## Al<sub>2</sub>GaInO<sub>6</sub> (space group R3)
SevenNet-0 (machine-learned potential) results
bulk modulus: 192 GPa